DFT results

Formula  Space group  Method  Closest Nb–Nb contact distance [angstrom]  Nearest-neighbour bond length d(Ta–Nb) [angstrom]
TaNb₂  I4/mmm, no. 139  DFT-r2SCAN  2.84  2.87